First-principles data

With r2SCAN+SOC, we obtain for mobile electrons in ZrCuSiAs-type AsLaOZn [#129] (remark: The undoped crystal's own electrons and holes change the coefficient by 10 μV/K or more up to 10¹⁸ per cm³ at 900 K, and the second set's often at heavier doping and lower temperature too. Those values hang on the gap, and on giving electrons and holes the same relaxation time. r2SCAN usually makes a gap too narrow. HSE06 gives these bands a gap of 1.21 eV) a thermoelectric power (TEP) at 600 K with doping of 1e+18 per cubic centimetre of -446 μV K⁻¹, a thermoelectric power (TEP) at 600 K with doping of 1e+19 per cubic centimetre of -253 μV K⁻¹ and a thermoelectric power (TEP) at 600 K with doping of 1e+20 per cubic centimetre of -96 μV K⁻¹.
With HSE06+SOC, we obtain for hole-type charge carriers in AsAuTe [#29] a thermoelectric power (TEP) at 600 K with doping of 1e+18 per cubic centimetre of 630 μV K⁻¹, a thermoelectric power (TEP) at 600 K with doping of 1e+19 per cubic centimetre of 441 μV K⁻¹, a thermoelectric power (TEP) at 600 K with doping of 1e+20 per cubic centimetre of 250 μV K⁻¹ and a thermoelectric power (TEP) at 600 K with doping of 1e+21 per cubic centimetre of 95 μV K⁻¹.
Calculations on mobile electrons in As4Ca3Cu2Zn2 [#164] with HSE06+SOC yield a thermoelectric power (TEP) at 600 K with doping of 1e+18 per cubic centimetre of -610 μV K⁻¹, a thermoelectric power (TEP) at 600 K with doping of 1e+19 per cubic centimetre of -446 μV K⁻¹, a thermoelectric power (TEP) at 600 K with doping of 1e+20 per cubic centimetre of -257 μV K⁻¹ and a thermoelectric power (TEP) at 600 K with doping of 1e+21 per cubic centimetre of -105 μV K⁻¹.
With HSE06+SOC, we obtain for holes in SrBiO3 [R3] (remark: The holes are so heavy that they may hop rather than move in bands, which the calculation assumes) a thermoelectric power (TEP) at 600 K with doping of 1e+18 per cubic centimetre of 846 μV K⁻¹, a thermoelectric power (TEP) at 600 K with doping of 1e+19 per cubic centimetre of 647 μV K⁻¹, a thermoelectric power (TEP) at 600 K with doping of 1e+20 per cubic centimetre of 448 μV K⁻¹ and a thermoelectric power (TEP) at 600 K with doping of 1e+21 per cubic centimetre of 246 μV K⁻¹.
With r2SCAN+SOC, we obtain for hole-type charge carriers in germanium(IV) selenide (GeSe2) [#43] (remark: The holes are so heavy that they may hop rather than move in bands, which the calculation assumes) a thermoelectric power (TEP) at 600 K with doping of 1e+18 per cubic centimetre of 790 μV K⁻¹, a thermoelectric power (TEP) at 600 K with doping of 1e+19 per cubic centimetre of 592 μV K⁻¹, a thermoelectric power (TEP) at 600 K with doping of 1e+20 per cubic centimetre of 394 μV K⁻¹ and a thermoelectric power (TEP) at 600 K with doping of 1e+21 per cubic centimetre of 197 μV K⁻¹.
Calculations on mobile electrons in ordered BeSn0.5Ge0.5P2 [#82] with HSE06+SOC yield a thermoelectric power (TEP) at 600 K with doping of 1e+18 per cubic centimetre of -570 μV K⁻¹, a thermoelectric power (TEP) at 600 K with doping of 1e+19 per cubic centimetre of -375 μV K⁻¹, a thermoelectric power (TEP) at 600 K with doping of 1e+20 per cubic centimetre of -198 μV K⁻¹ and a thermoelectric power (TEP) at 600 K with doping of 1e+21 per cubic centimetre of -88 μV K⁻¹.
With r2SCAN+SOC, we obtain for mobile electrons in AsInPt5 [#123] (remark: The undoped crystal's own electrons and holes change the coefficient by 10 μV/K or more up to 10²¹ per cm³ at 300 K, up to 10²¹ at 600 K and up to 10²¹ at 900 K, and the second set's often at heavier doping and lower temperature too. Those values hang on the overlap, and on giving electrons and holes the same relaxation time. r2SCAN can close a real gap. HSE06 gives these bands no gap) a thermoelectric power (TEP) at 600 K with doping of 1e+18 per cubic centimetre of -5 μV K⁻¹, a thermoelectric power (TEP) at 600 K with doping of 1e+19 per cubic centimetre of -5 μV K⁻¹, a thermoelectric power (TEP) at 600 K with doping of 1e+20 per cubic centimetre of -6 μV K⁻¹ and a thermoelectric power (TEP) at 600 K with doping of 1e+21 per cubic centimetre of -17 μV K⁻¹.
With HSE06+SOC, we obtain for mobile electrons in As2CaMgSr [#36] a thermoelectric power (TEP) at 600 K with doping of 1e+18 per cubic centimetre of -480 μV K⁻¹, a thermoelectric power (TEP) at 600 K with doping of 1e+19 per cubic centimetre of -285 μV K⁻¹ and a thermoelectric power (TEP) at 600 K with doping of 1e+20 per cubic centimetre of -117 μV K⁻¹.
Calculations on hole-type charge carriers in BiO4Te [#5] with HSE06+SOC yield a thermoelectric power (TEP) at 600 K with doping of 1e+18 per cubic centimetre of 714 μV K⁻¹, a thermoelectric power (TEP) at 600 K with doping of 1e+19 per cubic centimetre of 516 μV K⁻¹, a thermoelectric power (TEP) at 600 K with doping of 1e+20 per cubic centimetre of 318 μV K⁻¹ and a thermoelectric power (TEP) at 600 K with doping of 1e+21 per cubic centimetre of 129 μV K⁻¹.
Calculations on holes in PbZrO3 [Cm] with r2SCAN+SOC yield a thermoelectric power (TEP) at 600 K with doping of 1e+18 per cubic centimetre of 643 μV K⁻¹, a thermoelectric power (TEP) at 600 K with doping of 1e+19 per cubic centimetre of 446 μV K⁻¹, a thermoelectric power (TEP) at 600 K with doping of 1e+20 per cubic centimetre of 260 μV K⁻¹ and a thermoelectric power (TEP) at 600 K with doping of 1e+21 per cubic centimetre of 116 μV K⁻¹.
Calculations on hole-type charge carriers in Ba2H4Pd [#62] with HSE06+SOC yield a thermoelectric power (TEP) at 600 K with doping of 1e+18 per cubic centimetre of 732 μV K⁻¹, a thermoelectric power (TEP) at 600 K with doping of 1e+19 per cubic centimetre of 534 μV K⁻¹, a thermoelectric power (TEP) at 600 K with doping of 1e+20 per cubic centimetre of 337 μV K⁻¹ and a thermoelectric power (TEP) at 600 K with doping of 1e+21 per cubic centimetre of 149 μV K⁻¹.
With HSE06+SOC, we obtain for hole-type charge carriers in O10Sn3Ti2 [#35] a thermoelectric power (TEP) at 600 K with doping of 1e+18 per cubic centimetre of 644 μV K⁻¹, a thermoelectric power (TEP) at 600 K with doping of 1e+19 per cubic centimetre of 446 μV K⁻¹, a thermoelectric power (TEP) at 600 K with doping of 1e+20 per cubic centimetre of 250 μV K⁻¹ and a thermoelectric power (TEP) at 600 K with doping of 1e+21 per cubic centimetre of 90 μV K⁻¹.
Calculations on hole-type charge carriers in KS2Tb [#166] with HSE06 yield a thermoelectric power (TEP) at 600 K with doping of 1e+18 per cubic centimetre of 652 μV K⁻¹, a thermoelectric power (TEP) at 600 K with doping of 1e+19 per cubic centimetre of 454 μV K⁻¹, a thermoelectric power (TEP) at 600 K with doping of 1e+20 per cubic centimetre of 260 μV K⁻¹ and a thermoelectric power (TEP) at 600 K with doping of 1e+21 per cubic centimetre of 101 μV K⁻¹.
Calculations on mobile electrons in AsLa3S6 [#36] with r2SCAN+SOC yield a thermoelectric power (TEP) at 600 K with doping of 1e+18 per cubic centimetre of -706 μV K⁻¹, a thermoelectric power (TEP) at 600 K with doping of 1e+19 per cubic centimetre of -508 μV K⁻¹, a thermoelectric power (TEP) at 600 K with doping of 1e+20 per cubic centimetre of -310 μV K⁻¹ and a thermoelectric power (TEP) at 600 K with doping of 1e+21 per cubic centimetre of -118 μV K⁻¹.
With r2SCAN+SOC, we obtain for electrons in SmTiO3Cl [C2/m] (remark: The electrons are so heavy that they may hop rather than move in bands, which the calculation assumes) a thermoelectric power (TEP) at 600 K with doping of 1e+18 per cubic centimetre of -781 μV K⁻¹, a thermoelectric power (TEP) at 600 K with doping of 1e+19 per cubic centimetre of -583 μV K⁻¹, a thermoelectric power (TEP) at 600 K with doping of 1e+20 per cubic centimetre of -384 μV K⁻¹ and a thermoelectric power (TEP) at 600 K with doping of 1e+21 per cubic centimetre of -182 μV K⁻¹.
With r2SCAN+SOC, we obtain for hole-type charge carriers in ordered Hg0.5Zn0.5Te [#122] (remark: The undoped crystal's own electrons and holes change the coefficient by 10 μV/K or more up to 10¹⁸ per cm³ at 600 K and up to 10¹⁹ at 900 K, and the second set's often at heavier doping and lower temperature too. Those values, of which some even have their sign reversed, hang on the gap, and on giving electrons and holes the same relaxation time. r2SCAN usually makes a gap too narrow. HSE06 gives these bands a gap of 0.79 eV) a thermoelectric power (TEP) at 600 K with doping of 1e+18 per cubic centimetre of 374 μV K⁻¹, a thermoelectric power (TEP) at 600 K with doping of 1e+19 per cubic centimetre of 339 μV K⁻¹, a thermoelectric power (TEP) at 600 K with doping of 1e+20 per cubic centimetre of 161 μV K⁻¹ and a thermoelectric power (TEP) at 600 K with doping of 1e+21 per cubic centimetre of 55 μV K⁻¹.